Simulation summary

trigonal Cr<sub>2</sub>S<sub>3</sub> by r²SCAN -> volume per atom 17.3 Å³ per atom
wurtzite-stannite Cu<sub>2</sub>CdSiS<sub>4</sub> by r2SCANh -> E<sub>form</sub> -0.69 eV/atom
Pb2(BO3)Br (P321) by r2SCAN with independent particles and HSE06's gap -> Abbe number 21.1, variation of the optical absorption onset with polarisation 0.37 eV, high-frequency dielectric constant ε<sub>∞</sub> in the independent-particle approximation 3.95, photovoltaic efficiency limit for an absorber thickness of 500 nm 0.0 %, linear absorption coefficient at a wavelength of 589 nm 0.00 per μm
K<sub>2</sub>NaTlO<sub>3</sub> (P2<sub>1</sub>/c, #14) by r²SCAN -> theoretical density 4.49 g cm⁻³, formation energy ΔE<sub>cp</sub> relative to the most competing phases 1 meV per atom, cohesive energy per atom 3.18 eV/atom
YCoNi (Imma, #74) by r2SCAN, quasi-harmonic to first order -> mean linear thermal expansion coefficient at 300 K from r2SCAN 12.8 10⁻⁶/K, average linear thermal expansion coefficient from 300 to 1000 K calculated with r2SCAN 13.4 10⁻⁶/K, average Grüneisen parameter at 300 K (r2SCAN) 1.58, (∂P/∂T)_V at 300 K (r2SCAN) 4.13 MPa/K
TiVO3 (R3c) by r2SCAN+U -> theoretical density 4.69 g cm⁻³, formation energy ΔE<sub>cp</sub> relative to the most competing phases 16 meV per atom
Na2Pd2Sb (C2/c) by r²SCAN -> electron-phonon resistivity at 300 K along the direction of highest conductivity 17.37 μΩ cm
Sr<sub>5</sub>Cr<sub>5</sub>O<sub>14</sub> (R-3m, #166) by r²SCAN -> maximum local magnetic moment 2.25 μB, magnetization 0.00 T, abs((N_↑ − N_↓)/(N_↑ + N_↓)) at E<sub>F</sub> 93 %